We ran optB88-vdW//rev-vdW-DF2 on atomic O adsorbed on Ru(10-15) precovered with 2.4 Me-amd per nm² (1.69 nm² cell, Me-amd: N,N'-dimethylacetamidinate) (remark: the same calculation in rev-vdW-DF2 missed its lab check on clean surfaces; the clean surface's cell may differ in width) and found that its ΔΔE_ads vs. clean surface (positive = weaker binding) is 0.26 eV.
When SiH2I2* on Si-terminated NbSi2(10-12) precovered with 13.7 Si*/nm² (periodic surface cell of 1.53 square nanometres) is calculated with optB88-vdW//rev-vdW-DF2 (remark: the same calculation in rev-vdW-DF2 missed its lab check on clean surfaces; an adsorbate has partly split; an adsorbed state may be short-lived; it may split as it lands; the layer has a lower arrangement that the search missed; it binds differently on the clean surface), the ΔΔE_ads vs. clean surface (positive = weaker binding) is 0.73 eV.